Calculated properties

PBEsol on HSE06 geometries run on wurtzite AlN (space group P63mc), Hf_Al–Sc_Al complex, charge -1, spin 1, about Cs symmetry, nucleus: Al with 4 N at 1.87 to 1.92 Å, 4.63 Å from the atom with the most spin (remark: the isotropic part lacks core polarization) finished: isotropic ²⁷Al hyperfine coupling a = 6.67 MHz, axial ²⁷Al hyperfine coupling b (A∥ = a + 2b) = 0.25 MHz
PBEsol on HSE06 geometries run on α-Al2O3, Mg_Al–N_O complex, charge +1, spin 1/2, about C1 symmetry, nucleus: Al with 5 O at 1.85 to 1.97 Å and 1 N at 1.93 Å, 1.93 Å from the atom with the most spin (remark: the isotropic part lacks core polarization) finished: isotropic ²⁷Al hyperfine coupling a = -20.1 MHz, axial ²⁷Al hyperfine coupling b (A∥ = a + 2b) = 0.98 MHz